DFT results

1. B2NSb, sheet, in-plane strain: +2.25%, biaxial: LDA ionization energy 4.79 eV
2. zinc chloride, sheet, in-plane strain: +1.5%, biaxial: LDA ionization energy 7.94 eV